Calculated properties

SiH4 on InP(100) (2×2) with P dimers each bearing a single H, undissociated, 0.72 molecules/nm² | r2SCAN+rVV10 | shortest nonbonded distance from adsorbate H to surface In: 3.17 Å | largest change in Si-H bond length on adsorption: 0.007 Å
GeH4 adsorbed on bare bixbyite In2O3(111), coverage 0.56 per nm², intact | r2SCAN+rVV10 (remark: at best metastable, as a reacted form is lower in r2SCAN+rVV10) | shortest nonbonded distance from adsorbate H to surface In: 2.55 Å | largest change in Ge-H bond length on adsorption: 0.014 Å